Computed values

[r²SCAN] Zr6FeNi [Amm2]: nearest neighbours (Zr–Ni) = 2.61 Å, nearest neighbours (Zr–Fe) = 2.62 Å
[r²SCAN] CsTl2RhF6 [P21/c]: nearest neighbours (Rh–F) = 1.99 Å, nearest neighbours (Tl–F) = 2.65 Å, nearest neighbours (Cs–F) = 2.89 Å
[r²SCAN] Ac3CuAl2O9 [#164]: nearest neighbours (Al–O) = 1.91 Å, nearest neighbours (Cu–O) = 1.99 Å, nearest neighbours (Ac–O) = 2.72 Å
[r²SCAN] Ba2Ca [#139]: nearest neighbours (Ba–Ca) = 4.16 Å
[r2SCAN+U] triplite LiCu(SO4)F: nearest neighbours (S–O) = 1.45 Å, nearest neighbours (Li–F) = 1.89 Å, nearest neighbours (Cu–F) = 1.90 Å
[r²SCAN] Ca3RhCu [#59]: nearest neighbours (Rh–Cu) = 2.45 Å, nearest neighbours (Ca–Rh) = 2.89 Å
[r²SCAN] Cs2NaTiOF5 [#107]: nearest neighbours (Ti–O) = 1.70 Å, nearest neighbours (Ti–F) = 1.95 Å, nearest neighbours (Na–F) = 2.37 Å, nearest neighbours (Cs–F) = 3.06 Å
[r²SCAN] VNiSb2 [Pnma]: nearest neighbours (Ni–Sb) = 2.52 Å, nearest neighbours (V–Sb) = 2.77 Å
[r²SCAN] Zr6Rh5Au [Immm]: nearest neighbours (Zr–Rh) = 2.72 Å, nearest neighbours (Zr–Au) = 2.88 Å
[r2SCAN+U] CuMg30MnO32 [P4/mmm]: nearest neighbours (Cu–O) = 2.04 Å, nearest neighbours (Mg–O) = 2.05 Å, nearest neighbours (Mn–O) = 2.14 Å
[r²SCAN] Sc5Ga2Bi [#140]: nearest neighbours (Ga–Ga) = 2.79 Å, nearest neighbours (Sc–Ga) = 2.84 Å, nearest neighbours (Sc–Bi) = 3.11 Å
[r²SCAN] Sr2SnN2 [#64]: nearest neighbours (Sn–N) = 2.07 Å, nearest neighbours (Sr–N) = 2.56 Å